cubic NiSi2 (nickel silicide) in Fm-3m, free-standing 0.63 nm diameter [110] nanowire, 9 atoms per repeat, as Ni3Si6, 300 K, current along the wire | RPBE on rescaled r²SCAN geometries (remark: not checked against measurements) | conductance in the ballistic limit 4.85 G₀ | ballistic conductance per unit cross-sectional area 1.18 ×10¹⁵ S/m² | ballistic conductance per area normalized to the bulk value 1.99 | bulk-normalized conductivity (CRTA, same τ as bulk) 2.34
orthorhombic NiSi (nickel silicide) in Pnma, free-standing 0.84 nm thick (001) film, 12 atomic layers, both faces Si-terminated and cut 0.59 Å above the next Ni layer, with 5.9 F atoms/nm² adsorbed in an ordered layer on the top face, 300 K, current along [100] | DFT-r2SCAN (remark: not checked against measurements; for the clean film: a slightly lower magnetic state may exist) | G_bal/G_bal,clean along the same crystal direction 0.827
one Ag atom on free-standing monolayer 1H-MoS2 with a vacancy of one Mo and three of its S neighbours (cut from the upper face), at the transition state for passing through | r²SCAN+rVV10 | E_def(sheet) 1.00 eV
wurtzite-phase AlN(0001) capacitor with MoO2-terminated SrMoO3(001) top and bottom electrodes shorted together, 8 cation planes thick, cubic perovskite SrMoO3 strained to fit the film, single domain | r²SCAN+rVV10 (remark: this method missed its lab check; an electrode reconstructed; an interface reacted; sensitive to spin; includes any change in the interface's bonding) | electron barrier with polarization pointing away from the electrode minus that with it pointing toward the electrode 1.34 eV | Φn(P away from electrode) − Φn(P toward electrode), scaled to a thick film 1.41 eV | effective interfacial screening length 0.046 Å